Calculated properties

When Pb3SeTe2 in P-3m1, no. 164 is calculated with PBEsol (remark: without LO-TO splitting), the highest phonon wavenumber at q = 0 (without LO–TO splitting) is 130 cm-1.